Simulation summary

We ran WC on cubic SnRhZrLi (F-43m) (-1.5% (001) biaxial strain) and found that its computed smallest direct gap is 1.692 eV.